DFT results

compound & symmetry & case & theory & theoretical electronic band gap [eV] \\
\hline
C1 S2 & #64 & at a pressure of 1 GPa & HSE12s & 3.82 \\